DFT results

With B2GP-PLYP-D3(BJ)//ωB97X-D3(BJ), we obtain for the gas-phase dissociation V(O)Me3 → V(O)Me2 + CH3 (remark: not checked against measurements) a bond dissociation energy at 0 K of 2.71 eV.

Calculations on MoCl(CO)5 → MoCl(CO)4 + CO (gas phase) with r²SCAN-D4//ωB97X-D3(BJ) (remark: not checked against measurements) yield a bond dissociation energy at 0 K of 1.19 eV.